DFT results

We ran LAK on r2SCAN geometries on an O atom (bonded to 2 In and 1 Ga at 1.98 to 2.14 Å) in a-In–Ga–Zn–O with cation ratio In:Ga:Zn = 3:1:1 (pristine, quenched model 5) (remark: such values missed their lab check; a learned potential made the glass) and found that its ¹⁷O NMR quadrupolar coupling parameter C_Q is 5.19 MHz. When an O atom (bonded to 2 Ga and 1 Zn at 1.83 to 1.95 Å) (the highest in coupling of 4 such) in amorphous gallium-zinc oxide (2:1 Ga:Zn) (pristine, quenched model 6) is calculated with r2SCAN with semicore states (remark: such values missed their lab check; a learned potential made the glass), the ¹⁷O NMR quadrupolar coupling parameter C_Q is 5.57 MHz. We ran LAK on r2SCAN geometries on an O atom (bonded to 3 In and 1 Zn; 2.63 Å from the defect) at interstitial H (charge -1; as a hydroxyl; nearest metals In at 2.5 Å, In at 2.5 Å, In at 2.7 Å, Zn at 2.8 Å and In at 2.9 Å) in amorphous indium-zinc oxide (1:1 In:Zn) (remark: such values missed their lab check; a learned potential made the glass; it may ionize in a larger cell; metals trap two of the electrons, and in HSE06 such forms are almost never as stable as charge +1) and found that its ¹⁷O NMR quadrupolar coupling parameter C_Q is 1.99 MHz. We ran r2SCAN meta-GGA on an O atom (bonded to 1 In, 1 Ga and 2 Zn; 3.19 Å from the defect) at interstitial H (charge +1; as a hydroxyl; nearest metals Zn at 2.4 Å, Zn at 2.5 Å, Zn at 2.5 Å, Zn at 2.7 Å and In at 3.2 Å) in a-In–Ga–Zn–O with cation ratio In:Ga:Zn = 1:1:4 (remark: such values missed their lab check; a learned potential made the glass) and found that its ¹⁷O NMR quadrupolar coupling parameter C_Q is -2.64 MHz and its electric-field-gradient (EFG) asymmetry η is 0.78.